Computed values

Within r²SCAN+rVV10, NaSbI4 in P2/c is found to have a shear modulus of 6 GPa and a Young's modulus of 16 GPa. CsNiFeF6 in Imma was studied in r²SCAN+U, where its shear modulus equals 33 GPa and its Young's modulus equals 84 GPa. Ti13In3 in P-6m2 was studied in r²SCAN, where its shear modulus equals 45 GPa and its Young's modulus equals 119 GPa. Within r²SCAN+U, Mg2Cr3O8 in P63mc is found to have a shear modulus of 72 GPa and a Young's modulus of 187 GPa. LaCoO3 in C2/c was studied in r²SCAN+U, where its shear modulus equals 59 GPa. Within r²SCAN, CdGe2O5 in P-1 is found to have a shear modulus of 64 GPa and a Young's modulus of 167 GPa. CaLaAlO4 in Cmcm was studied in r²SCAN, where its shear modulus equals 97 GPa and its Young's modulus equals 244 GPa. Sb(PO4)(OH) in P-1 was studied in r²SCAN, where its shear modulus equals 27 GPa and its Young's modulus equals 68 GPa. BaAu3In3 in Pmmn was studied in r²SCAN+rVV10, where its shear modulus equals 27 GPa and its Young's modulus equals 71 GPa. Within r²SCAN, Sc2Ni21B6 in Fm-3m is found to have a shear modulus of 95 GPa and a Young's modulus of 251 GPa. Within r²SCAN, Mg2MoO5 in C2/m is found to have a shear modulus of 31 GPa and a Young's modulus of 78 GPa. Within r²SCAN, Pt2InSe3 in P-3m1 is found to have a shear modulus of 27 GPa and a Young's modulus of 70 GPa. Ca2GeO4 (calcium orthogermanate) in Pnma was studied in r²SCAN, where its shear modulus equals 48 GPa and its Young's modulus equals 123 GPa. Within r²SCAN, PbCu3S4 in P3m1 is found to have a shear modulus of 22 GPa and a Young's modulus of 60 GPa. AgAsSe in Pnma was studied in r²SCAN, where its shear modulus equals 10 GPa and its Young's modulus equals 29 GPa. orthorhombic germanium monosulfide was studied in r²SCAN+D4, where its shear modulus equals 23 GPa and its Young's modulus equals 54 GPa. Within r²SCAN+D4, Sb2TeS6 in C2/m is found to have a shear modulus of 16 GPa and a Young's modulus of 42 GPa. Re2Al in I4/mmm was studied in r²SCAN, where its shear modulus equals 154 GPa and its Young's modulus equals 389 GPa. Nb5Pd4P4 in I4/m was studied in r²SCAN, where its shear modulus equals 78 GPa and its Young's modulus equals 207 GPa. Within r²SCAN, La4Sb3 in I-43d is found to have a shear modulus of 28 GPa and a Young's modulus of 73 GPa. Within r²SCAN, CrGa4 in Im-3m is found to have a shear modulus of 74 GPa and a Young's modulus of 178 GPa. AgSc5S8 in F-43m was studied in r²SCAN, where its shear modulus equals 23 GPa and its Young's modulus equals 64 GPa. beta-Mn-type Mo3Al2C was studied in GGA-PBEsol, where its shear modulus equals 92 GPa and its Young's modulus equals 244 GPa. AcMg6Zn4 in P-6m2 was studied in r²SCAN, where its shear modulus equals 35 GPa and its Young's modulus equals 86 GPa.